Simulation summary

Formula & Symmetry & Functional & Remark & Result \\
\hline
CV3Zn2 & P4132 & r²SCAN & - & average volume per atom 11.9 Å³/atom \\
AlAu4Cu2Sn & R-3m & r²SCAN & - & orbital-resolved DOS at EF for Cu 3d (eV⁻¹ per Cu atom) 0.086; orbital-resolved DOS at EF for Au 5d (eV⁻¹ per Au atom) 0.072; orbital-resolved DOS at EF for Al 3p (eV⁻¹ per Al atom) 0.29; orbital-resolved DOS at EF for Sn 5s (eV⁻¹ per Sn atom) 0.13; orbital-resolved DOS at EF for Sn 5p (eV⁻¹ per Sn atom) 0.39 \\
LaNiAgSi2 & P4/nmm & r²SCAN & - & color coordinate L* 74; colour parameter a* 4; b* 0.00; C* (CIELAB color) 4 \\
Ba2GaSb2 & C2/m & r²SCAN+rVV10 & - & optical dielectric constant (real part, 633 nm) 11; ε″(633 nm) 9.1 \\
AlPt5Sn & P4/mmm & r²SCAN & - & optical dielectric constant (real part, 633 nm) -4.3; ε″(633 nm) 28 \\
PdPt2Sc5 & Pbam & r²SCAN & - & optical dielectric constant (real part, 633 nm) -2.6; ε″(633 nm) 14 \\
C3In3Ta4Zr2 & C2/c & r²SCAN & - & closest Ta–C contact distance 2.18 angstrom; closest Zr–C contact distance 2.31 angstrom; closest Ta–In contact distance 3.05 angstrom \\
Ca3Pd3Al & Cmcm & r²SCAN & - & volume-normalised absorption cross-section of a small spherical particle in water over 400–700 nm 37 μm²/μm³; volume-normalised absorption cross-section of a small spherical particle in water over 700–1350 nm 4.8 μm²/μm³ \\
GaO4V & Cmcm & r²SCAN & - & electron density-of-states effective mass 9.7 m_0; effective DOS Nc (T = 300 K) 7.5e+20 per cm³; energy separation to the next conduction band 0.00 eV; hole eff. mass 1.9 m_0; valence-band density-of-states effective mass 2.0 m_0; 300 K effective density of valence-band states NV 7.1e+19 per cm³ \\
MnPtTi2 & Fm-3m & r²SCAN & - & closest Ti–Mn contact distance 2.70 angstrom; closest Ti–Pt contact distance 2.70 angstrom \\
BNdPt2 & P6222 & r²SCAN & metallic, and in good metals electrons carry most of the heat & B/G ratio 3.35; compressional wave velocity 4.04 km s⁻¹; sound velocity vT (shear mode) 1.87 km s⁻¹; Debye sound velocity vD 2.10 km s⁻¹; T_Debye 243 K; minimum lattice thermal conductivity 0.65 W m-1 K-1 \\
La2NiSi2 & C2/m & r²SCAN & - & elastic stiffness constant C11 124 GPa; elastic stiffness constant C12 45.6 GPa; elastic stiffness constant C13 49.7 GPa; elastic stiffness constant C22 129 GPa; elastic stiffness constant C23 44.6 GPa; elastic stiffness constant C33 129 GPa \\
Ag2LaSn & Fm-3m & r²SCAN & - & color coordinate L* 79; colour parameter a* 3; b* 6; C* (CIELAB color) 7 \\
Ba2O6SeYb & Fm-3m & HSE & - & calculated VBM–CBM gap 1.96 eV \\
AgPtZr4 & P4/mmm & r²SCAN & - & compression modulus 125 GPa \\
C3PTi4 & P63/mmc & r²SCAN & - & Im ε_inter at ħω = 3 eV 15; Im ε_inter at ħω = 5 eV 11 \\